Calculated properties

When trigonal Zn4BeMgSe6 in P3m1 is calculated with GGA-PBEsol, the softest optical mode frequency at q = 0 (negative if unstable) is 30.17 cm^-1, the direction-averaged optical dielectric constant is 6.696, the isotropic average of the lattice thermal conductivity tensor at 300 K is 10.58 W/(m K), the κL perpendicular to c at 300 K is 11.95 W/(m K), the average lattice thermal conductivity of the isotopically pure crystal at 300 K is 11.02 W/(m K) and the isotropically averaged refractive index n(λ → ∞) is 2.588.
When rhombohedral Zn3Cd2Se3Te2 in R3m (under biaxial strain of +1% in the (11-20) plane, other dimensions fixed) is calculated with PET-OMat-S (machine-learned potential) (remark: without LO-TO splitting), the highest optical phonon frequency at Γ is 211 cm^-1.
We ran r²SCAN on PbMg2SeTe2 in Cm and found that its mean distance d_avg of the 4 nearest atoms from the Mg site is 2.720 Å.
We ran GGA-PBEsol on tetragonal WZn2MgN4 in I-42m and found that its arithmetic mean of the Voigt and Reuss shear moduli is 62.52 GPa, its isotropic Young's modulus in the Voigt–Reuss–Hill (VRH) scheme is 164.8 GPa, its elastic constant C11 is 215.2 GPa, its elastic constant C12 is 121.1 GPa and its elastic constant C13 is 123.5 GPa.
We ran optB88-vdW on monoclinic In2AgSb in Cm (remark: doubtful: it includes the strain energy of another functional's geometry) and found that its formation energy per atom is 0.1 eV per atom.
We ran MACE-MPA-0 (machine-learned potential) on CdZn7Se2Te6 in Pmm2 (-0.8% biaxial strain in the (010) plane) and found that its atomic volume is 29 Å^3/atom.
We ran PET-MAD-S 1.6 (machine-learned potential) on Al4PAs2Sb in Pmm2 and found that its arithmetic mean of the Voigt and Reuss shear moduli is 37.73 GPa, its isotropic Young's modulus in the Voigt–Reuss–Hill (VRH) scheme is 94.70 GPa, its isotropic Poisson ratio (VRH) is 0.255, its hardness (Vickers, empirical estimate) is 5.697 GPa, its vL (polycrystal) is 5.659 km s⁻¹ and its shear sound speed (polycrystalline) is 3.245 km s⁻¹.
We ran r²SCAN on rhombohedral HfFe2CaO6 in R3 (remark: not the ground state) and found that its atomic volume is 12 Å^3/atom.